Computed values

With r2SCAN on r2SCAN+rVV10 geometries, we obtain for an F atom (in F5W; bonded to W; one of 3 alike) of reacted WF6 (split into F5W (on Al and O) and F (on Al)) on bare amorphous Al2O3 (coverage 0.90 per nm²) (remark: one small patch, and a learned potential made the glass; other products may be lower) a ground-state Bader charge of F of -0.56 e and a range (max − min) of F 1s shifts over like atoms in the initial-state approximation of 0.28 eV. Calculations on an O atom (neighbours Zn at 1.91 Å (which has 4 O), Zn at 2.04 Å (5 O), In at 2.11 Å (5 O), In at 2.24 Å (6 O)) in amorphous In-Ga-Zn-O (In:Ga:Zn = 3:1:1) (defect-free, quenched sample 8, 1 eV broadening, energy scale calibrated to ZnO's measured peak) with LAK with a full core hole on r2SCAN geometries (remark: such values missed their lab check; a learned potential made the glass) yield an O K-edge onset energy (σ = 0.25 Mb) of 531.99 eV, a spectral centroid E_c of the oxygen K-edge absorption in the range 528 to 548 eV of 538.58 eV, a location of the 1st of 2 maxima in the O K-edge absorption cross-section of 533.8 eV and an O K-edge NEXAFS peak energy (2nd peak out of 2) of 540.6 eV.